First-principles data

At the HSE06 on r2SCAN geometries level, a Ga atom (bonded to 4 O; 2.97 Å from the defect) at interstitial H (charge -1; as H on metal; nearest metals Ga at 1.6 Å, Ga at 2.3 Å, In at 2.5 Å, Ga at 3.0 Å and Ga at 3.2 Å) in amorphous phase of InGaZnO4 (270 K/ps quench) (remark: such values missed their lab check; a learned potential made the glass; usually not the lowest form at this charge) shows a quadrupole interaction constant C_Q of the ⁷¹Ga nucleus of 12.3 MHz.